Formula; Space group; Functional; Remark; Result
KAgTe; P63/mmc; MVS; -; hole effective mass (harmonic mean over directions) 0.275 m0
SnGeSi₄; I4̄m2; GLLB-SC; -; hole effective mass (harmonic mean over directions) 0.173 m0
Ce₂N₂Te; P3̄m1; DFT-PBEsol; -; "hole effective mass (harmonic mean over directions) 0.942 m0; Voigt–Reuss–Hill shear modulus 51.54 GPa; polycrystalline Young's modulus (Hill) 132.4 GPa; elastic stiffness constant C11 167.9 GPa; elastic stiffness constant C12 84.51 GPa"
Ca₆SnO₈; Fm3̄m; WC; -; hole effective mass (harmonic mean over directions) 1.063 m0
FrRbCuAgTe₂; C2/m; DFT-r2SCAN; -; "hole effective mass (harmonic mean over directions) 0.194 m0; ω_max(Γ) of the simulation cell 156.7 cm^-1; ΔE_mix vs. P3̄m1 FrRbAg₂Te₂ and P3̄m1 FrRbCu₂Te₂ 6.621 meV atom⁻¹"
Mg₂Hg₂SSeTe₂; Cmm2; DFT-r2SCAN; -; hole effective mass (harmonic mean over directions) 0.241 m0
Ti₂N₂O; Cmc2₁; DFT (LDA); doubtful; hole effective mass (harmonic mean over directions) 1.894 m0
LiIn₃As₂Te₂; P4̄m2; DFT-r2SCAN; -; hole effective mass (harmonic mean over directions) 0.214 m0
ZnCdBr₄; P222₁; OFR2; -; hole effective mass (harmonic mean over directions) 1.102 m0
KScTe₂; R3̄m; DFT-r2SCAN; -; hole effective mass (harmonic mean over directions) 0.315 m0
RbCu₃SSe; P3m1; MS0; -; hole effective mass (harmonic mean over directions) 0.606 m0
MgSn3O4; I4mm; optB88-vdW; doubtful; hole effective mass (harmonic mean over directions) 2.843 m0
Ag₂ZnZrTe₄; I4̄; N12; -; hole effective mass (harmonic mean over directions) 0.515 m0
K₂Sb₂SSe₃; P1; DFT (LDA); -; "hole effective mass (harmonic mean over directions) 0.818 m0; Voigt–Reuss–Hill shear modulus 9.99 GPa; polycrystalline Young's modulus (Hill) 25.76 GPa; Poisson's ratio from the Hill-averaged bulk and shear moduli 0.290; polycrystalline longitudinal elastic wave velocity vl 2.847 km s⁻¹; S-wave velocity of the polycrystalline material 1.549 km s⁻¹"
Fr₂AsIBr₄; I4mm; MS0; -; hole effective mass (harmonic mean over directions) 2.419 m0
Na3LiH4Se4; P1; DFT-PBEsol; doubtful; hole effective mass (harmonic mean over directions) 1.352 m0